Simulation summary

Compound  Symmetry  System  Theory  Remark  Result
Mo((CH3)3CN)2Cl2 adsorbed on Mo(110) precovered with 9.1 CO per nm²  -  A = 1.75 nm²  optB88-vdW//rev-vdW-DF2  the same calculation in rev-vdW-DF2 missed its lab check on clean surfaces; the surface itself rearranges; the layer rearranges into a higher form than its reference, and a lower one may exist; it may split as it lands; a ligand has nearly left the adsorbed molecule; an adsorbed state may be short-lived  change in adsorption energy relative to the clean surface (positive = weaker binding) 3.05 eV
initially clean Au(111) after adsorption of 4.6 F atoms per nm²  -  removal of one surface atom as AuF(g), cell area 0.87 nm²  RPBE//r2SCAN+rVV10  not checked against measurements; an upper bound  lowest removal energy found among the sites, with any ligands supplied by the surface 1.80 eV
a-InZnO (In:Zn = 5:1)  -  Zn atom (bonded to 3 O; to 4 O without the defect; 3.83 Å from the defect) at interstitial H (charge -1; as a hydroxyl; nearest metals Zn at 2.4 Å, In at 2.6 Å, In at 2.6 Å, In at 2.7 Å and In at 2.9 Å)  LAK on r2SCAN geometries  such values missed their lab check; a learned potential made the glass; metals trap two of the electrons, and in HSE06 such forms are almost never as stable as charge +1; includes a lasting rearrangement of the glass  nuclear quadrupole coupling constant C_Q of ⁶⁷Zn -15.1 MHz
F on O's site in amorphous In-Ga-Zn oxide (In:Ga:Zn = 1:1:2)  -  at an O site originally bonded to Zn at 1.93 Å, Zn at 2.01 Å, In at 2.08 Å, Zn at 2.11 Å  HISS  a learned potential made the glass; not checked against measurements; one site in one model; one of its charges may have a lower form; includes a lasting rearrangement of the glass  Ec − ε(−/+) -0.08 eV
rutile GeO2  P42/mnm  Cd on Ge's site, net spin 2 μB at charge 0 and 1 μB at charge -1  DD-r2SCAN  such values missed their lab check  reorganization energy in charge state 0, from the optimized geometry of charge state -1 0.71 eV; mean number of phonons emitted (Huang–Rhys factor) on relaxing in charge state 0 from the charge -1 geometry 9.9; effective phonon frequency ħΩ for charge state 0 in the 0/-1 configuration coordinate diagram 62 meV; reorganization energy in charge state -1, from the optimized geometry of charge state 0 0.76 eV; mean number of phonons emitted (Huang–Rhys factor) on relaxing in charge state -1 from the charge 0 geometry 10; effective phonon frequency ħΩ for charge state -1 in the 0/-1 configuration coordinate diagram 66 meV
the gas-phase protolysis WClF5 + HCl → WCl2F4 + HF  -  -  ωB97X-D3(BJ)  -  ΔS_rxn at 298 K and 1 bar -8.4 J/(mol K); ZPE correction to ΔH_rxn 3.7 kJ/mol
amorphous HfO2 on amorphous InGa3Zn2O8  -  Hf atom (bonded to 6 O at 2.04 to 2.24 Å; 3.4 Å from the defect's centre; at the interface) at an O vacancy with added N (charge +3; spin moment 2 μB; 0.1 Å into the amorphous HfO2 from the interface) in a stack  HSE  one small model of the interface; includes a wider rearrangement of the stack; atoms move off their sites  ground-state IAO charge of Hf 1.60 e
germanium  -  N_Ge-N_Ge, at the measured lattice, charge 0, D3d symmetry, local vibrational mode: the highest of 3, shared by the defect's N and N, 2-fold degenerate  GGA-PBEsol  the cell may be too small  ω_harm (64-site cell, 1 k-point) 572 cm-1
gas-phase reaction Ti(NH2)2F2 + NH3 → Ti(NH2)3F + HF  -  -  ωB97X-D3(BJ)  -  length of the first reactant's titanium–fluorine bond undergoing reaction 1.77 Å; Mayer's bond order for the reacting titanium-fluorine bond in the first-listed reactant 0.92; Hirshfeld charge of Ti in the first reactant 0.69 e; internuclear distance of the reacting H–N bond in the second reactant 1.01 Å; second-reactant Mayer bond order for the H–N bond that undergoes reaction 1.00
cleavage of Al(CH3)2Cl* into Al(CH3)2* and Cl* on the (111) face of Al/Sc-terminated Al3Sc predosed with 2.5 acac per square nanometre  -  2.03 nm² cell, acac: acetylacetonate  RPBE//rev-vdW-DF2  the barrier may be too high, as the path starts above the reactants' lowest state  energy barrier for the surface reaction from the adsorbed initial state 0.20 eV; ETS relative to the gas-phase reactant -0.60 eV
titanium(IV) oxide  #141  anatase structure, uniaxial tension along [100], all other stress components relaxed  r²SCAN  past the first instability in r2SCAN  elastic strain energy per atom under a tensile strain of 5% 20.3 meV/atom; elastic strain energy per atom under a tensile strain of 7.5% 43.8 meV/atom; elastic strain energy per atom under a tensile strain of 10% 73.9 meV/atom; elastic strain energy per atom under a tensile strain of 12.5% 109.0 meV/atom; elastic strain energy per atom under a tensile strain of 15% 147.6 meV/atom; elastic strain energy per atom under a tensile strain of 17.5% 188.4 meV/atom
gas-phase formation of Cu(SiCl3) and HI from CuI and SiHCl3 by silylation  -  -  PBE0-D3(BJ)//ωB97X-D3(BJ)  not checked against measurements  ΔH of reaction at 298 K 87.6 kJ/mol
monolayer MoSe2  -  etch step ClF3(g) → ClF2 (near the surface, with no covalent bond to it) + F (on 1 Se), where the ClF2 is held as an anion (ClF3 breaking its Cl-F bond), in-plane cell area of 1.51 nm²  rev-vdW-DF2//r2SCAN+rVV10  not checked against measurements  energy change on adsorption of the intact reactant (negative if bound) -0.50 eV; ΔE (separated reactants → product) -1.04 eV
gaseous Pt(NH2)(acac)  -  name: (acetylacetonato)(amido)platinum  B2GP-PLYP-D3(BJ)//ωB97X-D3(BJ)  not checked against measurements; spin-contaminated  first vertical ionization energy 7.99 eV
rock-salt lead monoselenide  #225  Au_Pb, each chemical potential set to the energy per atom of the pure element  rev-vdW-DF2 with HSE06 band edges  not checked against measurements  formation energy with the Fermi level at midgap 1.72 eV; most stable charge state with the Fermi level at midgap -1 e
elemental ruthenium  #225  relaxed (111)[11-2] shear, constant hydrostatic P = 4 GPa, stress and strain measured from the pressurized state  r²SCAN  past the first instability in r2SCAN  true shear stress at a shear strain of 10.5% 16.1 GPa; true shear stress at a shear strain of 14% 20.5 GPa; true shear stress at a shear strain of 17.5% 23.4 GPa; true shear stress at a shear strain of 21% 24.7 GPa; true shear stress at a shear strain of 24.5% 23.9 GPa
BeO (wurtzite), Zn content 50% of cation sites  -  zero pressure, single Be24Zn24O48 SQS realization, uniform (no nucleation or domain walls) switching through the layered hexagonal structure  GGA-PBEsol  not checked against measurements  ΔEsw (switching barrier) 241.7 meV per formula unit; energy difference between the reversed and initial states at fixed dopant positions 8.0 meV per formula unit
In-La codoped zincblende AlN with 16.7% and 16.7% of the cations replaced, respectively  -  σ = 0, single SQS configuration, Al32In8La8N48  r2SCAN+rVV10  -  N effective coordination number 3.3; mean interatomic distance from N to its bonded neighbors 1.952 Å
Ni  Fm-3m  Ga on Ni's site next to a vacancy of Ni, in the lowest form on its migration path  GGA-PBEsol  -  local magnetic moment on the solute atom -0.1 μ_B; defect-induced magnetic moment change ΔM -2.7 μ_B
polar o-phase HfO2 (Pca2_1) doped with Sr on 3.12% of cation sites, with 1.56% of the O sites vacant for charge compensation and a further 1.56% vacant uncompensated  -  σ = 0, single SQS configuration, Hf31SrO62  GGA-PBEsol  not checked against measurements  theoretical band gap (counting any defect levels) 1.62 eV
clean RuO2(110) surface  -  ordered monolayer of the alcohol C8H18O (R-OH → RO* + H*, R = octyl, H* on a surface anion), 5.1 molecules per square nanometre, with 2 in the computational cell  r2SCAN+rVV10 on rev-vdW-DF2 geometries  not checked against measurements; r2SCAN+rVV10's magnetism here may be an artefact  surface work function prior to functionalisation 5.61 eV
the gas-phase reaction RuCp2 + Si(OH)(OSiH3)3 → RuCp(OH) + Si(OSiH3)3(cyclo[CHCHCHCHCH])  -  second reactant: a molecular model of a lone silanol; surface modeled: silica  PW6B95-D3(BJ)//ωB97X-D3(BJ)  not checked against measurements; another of the model's groups binds in the highest saddle, which may lie too low  enthalpy change at 298 K from the separated reactants to the singlet activated complex of step 2 of 2 268.9 kJ/mol
a-InGaO (In:Ga = 1:2)  -  O atom (bonded to 3 Ga at 1.84 to 1.89 Å), defect-free, melt-quenched sample 3  LAK on r2SCAN geometries  such values missed their lab check; a learned potential made the glass  C_Q(¹⁷O) 6.05 MHz
Ni2Al3  P-3m1  Ga migration by the vacancy mechanism, on Ni's site, paired with a vacancy of Ni  r²SCAN  -  Bader charge of Ga in the lowest-energy configuration -1.46 e; local magnetic moment on Ga in the most stable configuration 0 μ_B; relaxation volume Ω_rel of the lowest-energy state 4.6 Å³; shortest Ga-Al distance in the lowest-energy state 2.52 Å; shortest Ga-Ni distance in the lowest-energy state 2.59 Å